First-principles data

An O atom (of a hydroxyl; neighbours Ga at 1.94 Å (which has 4 O), Zn at 2.05 Å (4 O), Zn at 2.21 Å (5 O); H at 0.998 Å; 1.0 Å from the defect) at interstitial H (charge +1; as a hydroxyl; nearest metals Ga at 2.4 Å, Zn at 2.5 Å, Zn at 2.6 Å, Zn at 2.8 Å and Ga at 2.9 Å) in amorphous multicomponent oxide with In, Ga and Zn cations in a mole ratio of 1:1:2 was studied in HSE06 on r2SCAN geometries (remark: such values missed their lab check; a learned potential made the glass), where its ¹⁷O quadrupole coupling C_Q (eQV_zz/h) equals -4.46 MHz and its electric field gradient asymmetry parameter equals 0.54.
Within LAK on r2SCAN geometries, an O atom (bonded to 1 In, 1 Ga and 2 Zn; 3.50 Å from the defect) at interstitial H (charge +1; as a hydroxyl; nearest metals Zn at 2.4 Å, Zn at 2.5 Å, In at 2.6 Å, Ga at 2.9 Å and In at 3.0 Å) in amorphous InGaZnO4 (cooled at 3 K/ps) (remark: such values missed their lab check; a learned potential made the glass; includes a lasting rearrangement of the glass) is found to have a ¹⁷O quadrupole coupling C_Q (eQV_zz/h) of 3.89 MHz.
An O atom (bonded to 2 In and 2 Zn; 3.83 Å from the defect) at interstitial H (charge -1; as H on metal; nearest metals Zn at 1.6 Å, In at 2.0 Å, In at 2.4 Å, Zn at 2.8 Å and Ga at 3.7 Å) in amorphous multicomponent oxide with In, Ga and Zn cations in a mole ratio of 2:1:1 was studied in r2SCAN meta-GGA (remark: such values missed their lab check; a learned potential made the glass; usually not the lowest form at this charge; includes a lasting rearrangement of the glass), where its ¹⁷O quadrupole coupling C_Q (eQV_zz/h) equals -2.63 MHz and its electric field gradient asymmetry parameter equals 0.42.
Within LAK on r2SCAN geometries, an O atom (bonded to 2 In and 1 Ga; 1.49 Å from the defect) at interstitial H (charge -1; as a hydroxyl; nearest metals In at 2.5 Å, In at 2.7 Å, Ga at 2.8 Å, In at 2.8 Å and In at 2.9 Å) in amorphous In-Ga-Zn oxide (In:Ga:Zn = 2:2:1) (remark: such values missed their lab check; a learned potential made the glass; metals trap two of the electrons, and in HSE06 such forms are almost never as stable as charge +1) is found to have a ¹⁷O quadrupole coupling C_Q (eQV_zz/h) of 3.13 MHz.
Within HSE06 on r2SCAN geometries, an O atom (bonded to 1 In, 1 Ga and 1 Zn; to 2 In, 1 Ga and 1 Zn without the defect; 3.05 Å from the defect) at an O vacancy holding one H (charge -1; as H on metal; the missing O was bonded to 1 In, 1 Ga and 2 Zn; nearest metals Zn at 1.9 Å, Ga at 1.9 Å, Zn at 2.4 Å, In at 3.2 Å and Ga at 3.4 Å) in amorphous In-Ga-Zn oxide (In:Ga:Zn = 3:1:2) (remark: such values missed their lab check; a learned potential made the glass; it may ionize in a larger cell; metals trap two of the electrons, and in HSE06 such forms are almost never as stable as charge +1) is found to have a ¹⁷O quadrupole coupling C_Q (eQV_zz/h) of 4.25 MHz.
Within r2SCAN meta-GGA, an O atom (bonded to 2 In and 2 Zn; 3.58 Å from the defect) at an O vacancy (charge +2; the missing O was bonded to 1 In and 3 Zn; nearest metals Zn at 2.2 Å, Zn at 2.6 Å, In at 2.7 Å, Zn at 2.7 Å and Zn at 3.3 Å) in amorphous multicomponent oxide with In, Ga and Zn cations in a mole ratio of 3:1:1 (remark: such values missed their lab check; a learned potential made the glass; the sign means little, as η is near 1) is found to have a ¹⁷O quadrupole coupling C_Q (eQV_zz/h) of -1.60 MHz and an electric field gradient asymmetry parameter of 0.95.
Within r2SCAN meta-GGA, an O atom (bonded to 2 Ga and 1 Zn; 2.65 Å from the defect) at an O vacancy (charge 0; the missing O was bonded to 1 Ga and 2 Zn; nearest metals Ga at 1.4 Å, Zn at 1.6 Å, Zn at 2.2 Å, Ga at 3.1 Å and Ga at 3.5 Å) in amorphous GaZnO_x (Ga/Zn = 1/1) (remark: such values missed their lab check; a learned potential made the glass) is found to have a ¹⁷O quadrupole coupling C_Q (eQV_zz/h) of 5.19 MHz and an electric field gradient asymmetry parameter of 0.18.
Within HSE06 on r2SCAN geometries, an O atom (bonded to 4 In; 3.35 Å from the defect) at interstitial H (charge +1; as a hydroxyl; nearest metals In at 2.6 Å, In at 2.6 Å, In at 2.6 Å, In at 3.1 Å and In at 3.5 Å) in In₂O₃ in the amorphous state (remark: such values missed their lab check; a learned potential made the glass) is found to have a ¹⁷O quadrupole coupling C_Q (eQV_zz/h) of 2.22 MHz.
An O atom (bonded to 1 In and 2 Ga at 1.83 to 2.11 Å) in amorphous multicomponent oxide with In, Ga and Zn cations in a mole ratio of 1:4:1 (defect-free quenched configuration #2) was studied in LAK on r2SCAN geometries (remark: such values missed their lab check; a learned potential made the glass), where its ¹⁷O quadrupole coupling C_Q (eQV_zz/h) equals -4.25 MHz.
An O atom (bonded to 1 Ga and 2 Zn at 1.80 to 2.03 Å) in amorphous multicomponent oxide with In, Ga and Zn cations in a mole ratio of 4:2:3 (defect-free quenched configuration #3) was studied in LAK on r2SCAN geometries (remark: such values missed their lab check; a learned potential made the glass), where its ¹⁷O quadrupole coupling C_Q (eQV_zz/h) equals 4.48 MHz.
An O atom (bonded to 1 Ga and 3 Zn at 1.86 to 2.10 Å) in amorphous Ga-Zn oxide (Ga:Zn = 1:5) (defect-free, quenched sample 2) was studied in LAK on r2SCAN geometries (remark: such values missed their lab check; a learned potential made the glass), where its ¹⁷O quadrupole coupling C_Q (eQV_zz/h) equals -3.72 MHz.
Within LAK on r2SCAN geometries, an O atom (bonded to 4 Zn; 2.94 Å from the defect) at an O vacancy holding one H (charge +1; as H on metal; the missing O was bonded to 1 Ga and 3 Zn; nearest metals Ga at 1.8 Å, Zn at 1.9 Å, Zn at 2.4 Å, Zn at 3.0 Å and Zn at 3.2 Å) in amorphous GaZnO_x (Ga/Zn = 1/2) (remark: such values missed their lab check; a learned potential made the glass) is found to have a ¹⁷O quadrupole coupling C_Q (eQV_zz/h) of 2.09 MHz.
Within HSE06 on r2SCAN geometries, an O atom (bonded to 2 In and 2 Zn; 3.16 Å from the defect) at interstitial H (charge +1; as a hydroxyl; nearest metals Zn at 2.4 Å, In at 2.7 Å, In at 2.9 Å, In at 2.9 Å and In at 2.9 Å) in amorphous multicomponent oxide with In, Ga and Zn cations in a mole ratio of 5:1:3 (remark: such values missed their lab check; a learned potential made the glass; includes a lasting rearrangement of the glass) is found to have a ¹⁷O quadrupole coupling C_Q (eQV_zz/h) of 2.18 MHz.
Within r2SCAN meta-GGA, an O atom (bonded to 2 In and 2 Zn; 3.20 Å from the defect) at interstitial H (charge -1; as H on metal; nearest metals Zn at 1.6 Å, Zn at 1.9 Å, Zn at 2.6 Å, Zn at 2.8 Å and Zn at 2.9 Å) in amorphous multicomponent oxide with In, Ga and Zn cations in a mole ratio of 1:1:4 (remark: such values missed their lab check; a learned potential made the glass; usually not the lowest form at this charge; includes a lasting rearrangement of the glass) is found to have a ¹⁷O quadrupole coupling C_Q (eQV_zz/h) of 1.87 MHz and an electric field gradient asymmetry parameter of 0.84.
An O atom (bonded to 1 Ga and 3 Zn at 1.85 to 2.25 Å) in amorphous multicomponent oxide with In, Ga and Zn cations in a mole ratio of 1:3:2 (defect-free quenched configuration #4) was studied in LAK on r2SCAN geometries (remark: such values missed their lab check; a learned potential made the glass), where its ¹⁷O quadrupole coupling C_Q (eQV_zz/h) equals -1.65 MHz.
An O atom (bonded to 3 Zn; 2.78 Å from the defect) at interstitial H (charge -1; as a hydroxyl; nearest metals In at 2.6 Å, In at 2.6 Å, Zn at 2.7 Å, Zn at 2.8 Å and Zn at 3.0 Å) in amorphous multicomponent oxide with In, Ga and Zn cations in a mole ratio of 2:1:2 was studied in LAK on r2SCAN geometries (remark: such values missed their lab check; a learned potential made the glass; it may ionize in a larger cell; metals trap two of the electrons, and in HSE06 such forms are almost never as stable as charge +1; includes a lasting rearrangement of the glass), where its ¹⁷O quadrupole coupling C_Q (eQV_zz/h) equals 2.81 MHz.